clean Cu(111), Ni atom (in C3NiO3; bonded to 3 C, and to 3 Cu of the surface) of the adsorbed product of the step Ni(CO)4 → Ni(CO)3* + CO*, coverage 1.14 × 10¹⁴ cm⁻²
functional: RPBE ΔSCF on r2SCAN+rVV10 geometries
remark: its lab check passed, but had no case like this; its calibration, in a metal, may not carry over; the product may have lower forms; less sure for a transition metal in a compound
BE(Ni 2p3/2) relative to the Fermi edge with single-line experimental calibration: 854.15 eV